Calculated properties

According to DFT (r2SCAN), an O atom (bonded to 1 In and 2 Zn; 3.75 Å from the defect) at an O vacancy (charge +2; the missing O was bonded to 1 In and 3 Zn; nearest metals In at 2.2 Å, Zn at 2.3 Å, Zn at 2.4 Å, Zn at 2.5 Å and Ga at 3.6 Å) in underdense amorphous InGaZnO$_4$ of density 5.24 g/cm³ (remark: such values missed their lab check; a learned potential made the glass; includes a lasting rearrangement of the glass; the sign means little, as η is near 1) has a ¹⁷O quadrupole coupling constant (C_Q) of 4.15 MHz and an electric field gradient asymmetry parameter of 0.94.